Simulation summary

Crystal & Symmetry & Case & Theory & Remark & Result \\
\hline
Hf2PtNiSi2 & R3m & - & DFT (PBEsol) & doubtful & effective mass of electrons 1.29 mₑ \\
tetragonal RhMn$_{4}$Ta$_{5}$ & P4/mmm & (101) surface, 11.8 Å film & DFT (PBEsol) & - & work function φ 4.31 eV \\
rhombohedral GaCr$_{2}$C & R3m & (11$\bar{2}$0) surface, 8.5 Å film & DFT (PBEsol) & - & work function φ 4.22 eV \\
rhombohedral HoNaS$_{2}$ & R$\bar{3}$m & - & DFT (PBEsol) & not the ground state & net spin moment 1.00 μB/atom \\